With PBE, we obtain for Ni$_4$SnAs$_{10}$ in R3m a total magnetic moment per atom of 0.00 μB/atom.
With SevenNet-0 (machine-learned potential), we obtain for SnSi$_3$Ge$_4$ in I$\bar{4}$2m (+2.4% [001]/[110] shear strain) a lowest optical phonon frequency at Γ (imaginary shown as negative) of 85.23 cm^-1.
Experimentally, CuCl (F-43m) has a Debye temperature of 240 K (sphalerite, 300 K). Calculations on zinc-blende CuCl (initial structure: R3m) with CHGNet 0.3.0 (machine-learned potential) yield a Debye temperature from elastic constants of 142.9 K.
With PBE+U, we obtain for K$_4$Mn$_3$ZnF$_{12}$ in Im$\bar{3}$m an a of 8.457 Å.
In experiments on Sn (I41/amd), the Young's modulus is 55 GPa (polycrystal, rolled). In experiments on Sn (body-centred tetragonal, I41/amd), the shear modulus is 19 GPa. With PBEsol, we obtain for hexagonal diamond Sn in P63/mmc a Voigt–Reuss–Hill shear modulus of 23.39 GPa, a Hill Young's modulus E$_H$ of 59.42 GPa, a C11 of 77.48 GPa, a C12 of 29.68 GPa, a C13 of 20.77 GPa and a C33 of 90.35 GPa.
In experiments on unstrained GaAs (zinc blende, F-43m), the hole mass is 0.5 m_e. Calculations on GaAs in F$\bar{4}$3m (with the lattice vectors of GaP) with PBE yield a hole eff. mass (directional harmonic avg.) of 0.132 mₑ.
With vdW-DF-cx, we obtain for Hf$_3$Si$_3$N$_8$ in R3 a calculated minimum direct energy gap of 2.719 eV.
Calculations on Be$_5$Sc in P6/mmm ((0001) in-plane biaxial strain of -1.5%, no out-of-plane cell relaxation) with PET-MAD-S 1.6 (machine-learned potential) yield an energy relative to the unstrained structure of 4.032 meV/atom and a ⟨σ$_∥$⟩ (tension positive) of -4.279 GPa.
Calculations on In$_4$SbAs$_3$ in P3m1 (under biaxial strain of +1.6% in the (0001) plane) with PBEsol0 (remark: doubtful: the step to a band edge, which was taken from another method's bands, may not hold here) yield a calculated energy band gap of 0.63 eV.
Experiment gives unstrained FeS (phase not stated) a band gap of 0.1 eV. With PBE+D3(BJ), we obtain for FeS in P4/nmm (under biaxial strain of +0.8% in the (001) plane) a calculated energy band gap of 0.00 eV.
Calculations on ScInGaBN4 in P2/m with WC yield a formation energy of -0.69 eV per atom.
With PBE+U, we obtain for CrSO$_4$ in Pnma a total magnetic moment per atom of 0.00 μB/atom.
With HSE06, we obtain for ScPb$_2$TaO$_6$ in Pmm2 (under biaxial strain of -1% in the (001) plane) a calculated minimum direct energy gap of 3.749 eV.
Calculations on CsRbPtCl$_6$ in F$\bar{4}$3m (under 2 GPa pressure) with PET-MAD-S 1.6 (machine-learned potential) (remark: without LO-TO splitting) yield a highest phonon wavenumber at q = 0 (without LO–TO splitting) of 343 cm^-1.
Calculations on NbReSe8W2 in P3m1, No. 156 with PBE+D3(BJ) yield a density of states within about 0.4 eV of the Fermi energy of 0.383 states/eV per atom, a spin polarization near the Fermi level of 11.63 % and a largest local spin magnetic moment μ$_{spin}$ of 0.461 μ_B.
Calculations on OsO3 in Pm-3m with r2SCAN yield a ρ$_{calc}$ of 7.519 g/cc and an a of 3.747 Å.